First-principles data

Nb₂RuNiSi₂ (space group R-3m) was studied in DFT-PBEsol, where its heat of formation equals -0.15 eV per atom.
A two-dimensional crystal of PbHgSe₂ (+1.5% biaxial strain in its plane) was studied in DFT-PBEsol, where its E(ε) − E(0) equals 3.383 meV/atom and its average in-plane stress σ2D (+ tensile, − compressive) equals 0.925 N/m.